First-principles data

Q: What does B2GP-PLYP-D3(BJ)//ωB97X-D3(BJ) give for the gas-phase dissociative ionization e⁻ + Ru(EtCp)(CO) → Ru(CO)⁺ + EtCp + 2 e⁻ (remark: not checked against measurements)?
A: The thermochemical threshold energy at 0 K is 11.50 eV.

Task: estimate the r2SCAN-D4//ωB97X-D3(BJ) result for the gas-phase dissociative electron attachment e⁻ + SeH(OMe) → Se(OMe)⁻ + H (remark: not checked against measurements).
Answer: thermochemical threshold energy at 0 K 1.12 eV